solid Ga2(mmp)2Cl4, molecular crystal, space group P21/c, 2 formula units per primitive cell
functional: rev-vdW-DF2
density: 1.797 g/cm^3
unique-axis lattice constant: 13.757 Å
lowest optical phonon frequency at Γ: 32 cm⁻¹

Sc-doped wurtzite GaN with Sc on 25% of cation sites, confined to alternate (0001) planes, stress-free, Ga36Sc12N48 cell
functional: r2SCAN+rVV10
density: 5.352 g/cm^3
effective polar phonon frequency normal to the c axis: 541 cm⁻¹
effective polar phonon frequency parallel to c: 499 cm⁻¹

solid Cu4(hmds)2(C7H16N3)2 (C7H16N3 has SMILES CCN(CC)C(=[N-])N(C)C), molecular crystal, space group Pc, 2 formula units per primitive cell
functional: rev-vdW-DF2
density: 1.386 g/cm^3
unique-axis lattice constant: 8.846 Å

solid Ti(C11H19O4)2(NMe2)2 (C11H19O4 has SMILES CC(C)(C)OC(=O)C=C([O-])OC(C)(C)C), molecular crystal, space group P-1, 4 formula units per primitive cell
functional: rev-vdW-DF2
density: 1.165 g/cm^3

monoclinic (P21/c) ZrO2 with La on 12.5% of the cation sites and Ta on 12.5% of the cation sites, stress-free, one quasi-random Zr24La4Ta4O64 cell
functional: r2SCAN+rVV10
density: 6.516 g/cm^3
effective polar-mode frequency: 317 cm⁻¹

m-phase HfO2 (P21/c) with a silicon content of 9.38% of all cations, stress-free, one quasi-random Hf29Si3O64 cell
functional: r2SCAN+rVV10
remark: the monoclinic phase is strongly distorted
density: 9.675 g/cm^3
effective polar-mode frequency: 332 cm⁻¹

wurtzite Ga0.75Sc0.25N with Al on 25% of the cation sites, stress-free, one quasi-random Ga24Sc12Al12N48 cell
functional: r2SCAN+rVV10
density: 4.728 g/cm^3
effective polar phonon frequency normal to the c axis: 570 cm⁻¹
effective polar phonon frequency parallel to c: 492 cm⁻¹

glassy TiN, without spin
functional: PBEsol on rescaled r2SCAN cells
remark: not checked against measurements; a learned potential made the glass
density: 4.86 g/cm^3

solid Ti(C11H20N3)(iPr-guan)(NMe2)2 (C11H20N3 has SMILES CC(C)(C)n1ccn(C(C)(C)C)c1=[N-]), molecular crystal, space group P212121, 4 formula units per primitive cell
functional: rev-vdW-DF2
density: 1.151 g/cm^3
min(a, b, c): 11.248 Å
second-longest unit-cell edge: 14.303 Å
maximum lattice parameter, max(a, b, c): 17.963 Å

Ga(C6H15N)Cl3(cr) (SMILES code CCN(CC)CC for C6H15N), molecular crystal, space group Pna21, 4 formula units per primitive cell, hypothetical packing copied from the Al analogue, an ordered model of a disordered crystal
functional: rev-vdW-DF2
density: 1.670 g/cm^3
min(a, b, c): 7.157 Å
second-longest unit-cell edge: 11.816 Å
maximum lattice parameter, max(a, b, c): 13.041 Å

Zn and Mo co-doped wurtzite AlN (12.5% and 4.17% of cation sites, respectively), stress-free, one quasi-random Al40Zn6Mo2N48 cell
functional: r2SCAN+rVV10
density: 3.776 g/cm^3

polar o-HfO2 with 6.25% of the cations replaced by Ca and 3.12% of the O sites left vacant as compensation, (111) film at +2% biaxial strain, one quasi-random Hf30Ca2O62 cell
functional: r2SCAN+rVV10
density: 9.760 g/cm^3
effective polar-mode frequency: 277 cm⁻¹